{"formula": "GeSiO4", "sg": "#14", "case": "neutral O vacancy defect (next to 1 Ge and 2 Si), 36-atom cell, from the pure elements", "xc": "PBE", "formation energy [eV]": 4.9}